Simulation summary

amorphous InGaZnO4 of low density (5.24 g/cm³), O atom (bonded to 1 In and 3 Zn at 1.94 to 2.14 Å), defect-free, quenched sample 6; HSE06 on r²SCAN geometries (remark: such values missed their lab check; a learned potential made the glass); nuclear quadrupole coupling constant C_Q of ¹⁷O: 2.90 MHz